DFT results

According to r²SCAN, a LiVSi₂O₆ clinopyroxene(001) slab (C2/c) (thickness t = 9.9 Å) has an ionization potential of 5.43 eV.
At the r²SCAN level, the (100) surface of MgAl2GeO6 (C2/c) (7.9 Å film) shows an ionization potential of 7.68 eV.